Simulation summary

| Formula | Space group | Method | Result |
|---|---|---|---|
| Pb2OF2 | P42/mcm | r²SCAN | magnetization M 0.00 μB/atom |
| LaYbInH<sub>2</sub> | I4mm | r²SCAN | E<sub>f</sub> -0.70 eV per atom |